Crystal & Space group & System & Method & Remark & Result \\
\hline
inverse Heusler Fe$_{2}$CoGe & - & zirconium replacing cobalt (ZrCo), 1 of 8 replaced & r2SCAN & - & substitution energy 0.78 eV \\
Cs$_{2}$NaInH$_{6}$ & Fm$\bar{3}$m & neutral copper at an interstitial site (Cu$_\text{i}$), 40-atom simulation cell & rMS-RPBEl & - & calculated largest gap near E$_{F}$ 1.344 eV; calculated energy separation between the highest filled and lowest empty states 0.000 eV \\
ZrTiPd$_{2}$Cu$_{2}$Al$_{2}$ & P$\bar{4}$m2 & neutral copper-on-palladium antisite defect (CuPd), 32-atom simulation cell & HSE03 & - & average DOS within approximately ±0.4 eV of the Fermi level 0.321 states/eV per atom \\
Hf$_{4}$S$_{4}$SeTe$_{3}$ & P3m1 & yttrium replacing hafnium (YHf) (next to 3 S and 3 Se), 1 of 12 replaced & HSE06+D3(BJ) & doubtful: it includes the strain energy of another functional's geometry & substitution energy -0.67 eV \\
GdTi$_{2}$Ir$_{2}$ & Fmmm & - & PBEsol & - & unit cell dimension a 5.945 Å; lattice parameter b 5.948 Å; c lattice constant 10.68 Å; crystallographic density D$_{x}$ 11.21 g cm⁻³; average nearest-neighbor distance 2.661 Å; average bond length from Gd to its 16 closest atoms 3.319 Å \\
Cr$_{3}$Al & Pm$\bar{3}$n & indium replacing aluminum (InAl), with 12.5% indium & r2SCAN-L & - & average DOS within approximately ±0.4 eV of the Fermi level 0.714 states/eV per atom \\
PbCl2 & - & (001) film, about 9 Å thick, with Br for the outermost Cl & HSE06@PBE & - & electron affinity (EA) 3.17 eV \\
Ca$_{3}$LaGe$_{2}$ & Pmc2$_{1}$ & - & HISS & - & average DOS within approximately ±0.4 eV of the Fermi level 0.558 states/eV per atom \\
cubic K₂O₆RuSc & Fm3̄m & point defect Ca_{Sc}, substitution level 1/4 & HSE12s & doubtful: the cells may be in different spin or electronic states, so their differences needn't come from the stated change & average DOS within approximately ±0.4 eV of the Fermi level 0.233 states/eV per atom \\
Zr$_{2}$Pt$_{2}$Te$_{2}$SSe$_{5}$ & Pm & - & MS0 & doubtful: it includes the strain energy of another functional's geometry & formation energy referenced to the Pm phases of Zr$_{2}$Pt$_{2}$S$_{3}$Se$_{5}$ and Zr$_{2}$Pt$_{2}$Te$_{3}$Se$_{5}$ 37.80 meV atom⁻¹ \\
Ga$_{4}$N$_{2}$PSb & Pmm2 & neutral gallium-on-antimony antisite defect (GaSb), 32 atoms per supercell, pure elements as reference & r2SCAN & - & formation energy E$_{f}$ -1.28 eV \\
Mo2CoAl9 & P1 & - & HISS & - & average DOS within approximately ±0.4 eV of the Fermi level 0.245 states/eV per atom \\
Mg$_{4}$Pd$_{3}$Cu & C2/m & - & PBEsol & - & average DOS within approximately ±0.4 eV of the Fermi level 0.363 states/eV per atom \\
TiTaC & R3m & hafnium replacing tantalum (HfTa) (site 1 of 2), 1 of 8 replaced & r2SCAN+rVV10 & - & substitution energy -0.17 eV \\
La5Pd2Al & Fmmm & Pb substituting for Al, 1 in 4 & PBEsol & - & average DOS within approximately ±0.4 eV of the Fermi level 1.207 states/eV per atom \\
Au$_{3}$TaSe$_{4}$ & P$\bar{4}$3m & - & PBEsol & - & ν (Hill average) 0.284; aggregate compressional wave velocity V$_{P}$ 2.663 km/s; speed of sound (shear waves, polycrystal) 1.463 km/s; θ$_{D}$ from the mean sound velocity 161.5 K \\
LaNiCuSi$_{2}$ & - & (100)-oriented film, ~8 Å thick, indexed on the ordered crystal's axes, outermost Cu replaced by Ag & PBEsol & - & average nearest-neighbor distance 2.483 Å; height difference Δz between the highest and lowest atoms 6.255 Å; distance from a substituted site to the nearest host atom in the film 2.470 Å \\
V$_{3}$Mo$_{3}$B$_{4}$ & C2 & - & r2SCAN & - & average DOS within approximately ±0.4 eV of the Fermi level 0.421 states/eV per atom \\
La2Sc4Ge3O2 & I4/mmm & C substituting for O, 1 in 6 & r2SCAN & - & substitution energy 5.42 eV \\
Au$_{5}$Cu & P$\bar{6}$2m & - & HSE06 & - & average DOS within approximately ±0.4 eV of the Fermi level 0.272 states/eV per atom \\
Mg$_{4}$AuSn & R$\bar{3}$m & gallium replacing magnesium (GaMg) (10-fold site), 1 of 16 replaced & vdW-DF-cx & - & average DOS within approximately ±0.4 eV of the Fermi level 0.369 states/eV per atom \\
Nb$_{2}$MoVS$_{8}$ & P$\bar{6}$m2 & selenium replacing sulfur (Se$_\text{S}$) (site 2 of 4), 1 of 24 replaced & r2SCAN+D3(BJ)-ATM & - & substitution energy 0.36 eV \\
OsSbTe & P21/c & (100) surface, 12.1 Å film & LDA & doubtful: it includes the strain energy of another functional's geometry & surface energy 1.23 J/m^2 \\
Zr8Al2C3N3 & P-3m1 & neutral Al vacancy, 48-atom cell, from the pure elements & r2SCAN & - & formation energy E$_{f}$ 2.96 eV \\